Calculated properties

gas-phase dissociative ionization e⁻ + TiCpF2 → TiF2⁺ + Cp + 2 e⁻
functional: B2GP-PLYP-D3(BJ)//ωB97X-D3(BJ)
remark: not checked against measurements
0 K thermochemical threshold energy: 12.10 eV

rutile (TiO₂), vacant oxygen site, net charge +1, electron spin 1/2, roughly Cs local symmetry
functional: DD-PBE0 on HSE06 geometries
remark: the defect's images may have set the spin's place; its structure isn't quite that of the measured centre
total spin population on the O atoms: 0.04 electrons
total spin population on the Ti atoms: 0.96 electrons

Gd,Ti-codoped polar orthorhombic (Pca2_1) ZrO₂ with Gd on 6.25% and Ti on 3.12% of the cation sites and compensating vacancies on 1.56% of the O sites, stress-free, one Zr₂₉Gd₂TiO₆₃ SQS, homogeneous ferroelectric reversal, oxygen shifting across the cation planes via the Pbcm phase
functional: r²SCAN+rVV10
remark: not checked against measurements
ferroelectric switching barrier: 121.2 meV per formula unit
energy offset of the reversed-polarization state from the starting state, without dopant migration: 7.0 meV per formula unit
Ps = ΔP/2 along the c axis: 67.1 μC cm⁻²

Si-site As at the commensurate WSi₂(110)/TaN(0001) heterointerface, with tetragonal WSi₂ and Ta-terminated TaN of WC type, on the most open Si position, 1 solute per 0.71 nm², 4:9 surface-cell ratio, 0.2° in-plane rotation, TaN under 3.1% and 2.3% strain
functional: r2SCAN meta-GGA
remark: not checked against measurements; an idealized interface, with no sites tried inside the TaN
solute segregation energy, referenced to a substitutional site in bulk WSi₂ (negative values favour segregation): -0.19 eV